At the r2SCAN level, Sr7Hf(BO3)6 in R-3 shows a distance to the next valence band of 0.00 eV.
At the r2SCAN+rVV10 level, NaAuUTe₃ in Cmcm shows a sizes of spin moments (with spin-orbit coupling, U) of 2.07 μB.
At the r2SCAN level, PdPoBr₂ in P2₁/m shows a r2SCAN gap without the coupling of 0.62 eV.
According to r2SCAN, NiPt₂Cu₅ in Pbam has a formation energy of -0.12 eV per atom.
At the r2SCAN level, YPt₂Si₂ in I4/mmm shows an absorption of a small sphere in water (400 to 700 nm) of 22 μm²/μm³ and an absorption of a small sphere in water (700 to 1350 nm) of 5.8 μm²/μm³.
At the r2SCAN+U level, TlMnF₃ (thallium manganese fluoride) in Pm3̄m shows a distance to the next valence band of its spin of 0.00 eV.
According to r2SCAN, LiSrAs in Pnma has a shear modulus of 29.2 GPa, a Young's modulus of 71.1 GPa, a Poisson ratio of 0.22, a density of 4.04 g/cm³, a hydrostatic bulk modulus of 40.3 GPa and a universal anisotropy index of 1.2.
At the r2SCAN level, Zr2NbBi in P4/mmm shows a reflectance (450 nm) of 53 %, a reflectance (550 nm) of 53 %, a reflectance (633 nm) of 53 % and a reflectance (650 nm) of 53 %.